{"formula": "RhCo4", "sg": "I4/mmm", "xc": "MACE-MPA-0 (machine-learned potential)", "mean atomic volume [A^3/atom]": 11.7}
{"formula": "La2MnAlO6", "sg": "C2/m", "xc": "SCAN", "maximum atom-resolved spin moment [μ_B]": 3.597}
{"formula": "LiLaV2O7", "sg": "I-4m2", "xc": "AM05", "remark": "doubtful: it includes the strain energy of another functional's geometry", "formation energy [eV/atom]": -2.78}
{"formula": "GaNbC2", "sg": "P6_3mc", "xc": "PET-OMat-S (machine-learned potential)", "minimum optical phonon frequency ω_min at the Γ point (imaginary modes negative) [cm⁻¹]": 80.61}
{"formula": "InAl3As2N2", "sg": "C2", "xc": "PBEsol", "CBM effective mass [mₑ]": 0.14}
{"formula": "Sn2SSe3", "sg": "Pm", "case": "+2.4% [001] uniaxial strain", "xc": "PET-OMAD-S+D3(BJ) (machine-learned potential)", "strain energy per atom [meV per atom]": 3.175, "applied uniaxial stress (σ > 0 for tension) [GPa]": 1.871}
{"formula": "Sn3MgO4", "sg": "Amm2", "case": "+1.6% biaxial strain in the (001) plane, other dimensions held", "xc": "LDA", "calculated minimum direct band gap [eV]": 1.919}
{"formula": "LaScPb", "sg": "I4/mmm", "xc": "r2SCAN", "mean density of states in a window of roughly ±0.2 eV centred on EF [states/eV per atom]": 1.417, "Voigt–Reuss–Hill shear modulus [GPa]": 28.21, "Hill-averaged Young's modulus [GPa]": 72.61, "elastic stiffness constant C11 [GPa]": 89.28, "elastic stiffness constant C12 [GPa]": 44.61, "elastic stiffness constant C13 [GPa]": 32.19}
{"formula": "InSe", "case": "free-standing 2D crystal, +1% equibiaxial in-plane strain", "xc": "LDA", "electron affinity χ [eV]": 3.99}
{"formula": "Ti2HfMoC4", "sg": "C2/m", "xc": "PBEsol", "formation energy [eV/atom]": -0.73}
{"formula": "AsSbSe2Te", "case": "free-standing 2D crystal", "xc": "PET-OMat-S+D3(BJ) (machine-learned potential)", "minimum optical phonon frequency ω_min at the Γ point (imaginary modes negative) [cm⁻¹]": 60.31}
{"formula": "Tl3Br2I", "sg": "P-6m2", "xc": "HSE06@PBE", "calculated minimum direct band gap [eV]": 2.195}